Calculated properties

## ordered In0.2Al0.8P (Imm2), +2.25% shear strain between [100] and [001]
LDA results
calculated VBM–CBM gap: 1.31 eV

## Ge2PbSSeTe (I4mm), on the lattice of Sn2PbSSeTe
PBEsol results
remark: without LO-TO splitting
highest optical phonon frequency at Γ: 244 1/cm